Computed values

compound & system & method & result \\
\hline
transition-state structure for vapor-phase formation of NH$_{2}$SiH$_{2}$NHSiH$_{2}$F from HF and cyclo-(NHSiH$_{2}$NHSiH$_{2}$) & singlet path; second reactant: a molecular model of a silazane ring of two Si; surface modeled: silicon nitride & ωB97X-D3(BJ) & length of the H-F bond being cleaved 1.14 Å; Mayer bond order (MBO) of the H–F bond being broken 0.51; length of the Si-N bond being cleaved 1.88 Å; Mayer bond order (MBO) of the Si–N bond being broken 0.81; bond-forming H···N distance 1.29 Å; Mayer bond order of the forming H-N bond 0.44 \\
activated complex in the gas-phase protolytic reaction between WF$_{6}$ and N$_{2}$H$_{4}$ that yields W(NH$_{2}$NH)F$_{5}$ and HF & singlet path & ωB97X-D3(BJ) & bond-forming H···F distance 1.00 Å; Mayer bond order of the forming H-F bond 0.77 \\
transition state for the gas-phase silylation reaction NbF$_{5}$ + SiH$_{2}$Cl$_{2}$ → Nb(SiHCl$_{2}$)F$_{4}$ + HF & singlet path & ωB97X-D3(BJ) & bond-forming H···F distance 1.11 Å; Mayer bond order of the forming H-F bond 0.51 \\
activated complex in the gas-phase reaction between HF and Si(CH$_{3}$)(OSiH$_{3}$)$_{3}$ yielding CH$_{4}$ and SiF(OSiH$_{3}$)$_{3}$ & singlet path; second reactant: a molecular model of a methyl; surface modeled: a low-k organosilicate & ωB97X-D3(BJ) & length of the H-F bond being cleaved 1.27 Å; Mayer bond order (MBO) of the H–F bond being broken 0.30; length of the Si-C bond being cleaved 2.10 Å; Mayer bond order (MBO) of the Si–C bond being broken 0.64; bond-forming H···C distance 1.27 Å; Mayer bond order of the forming H-C bond 0.51 \\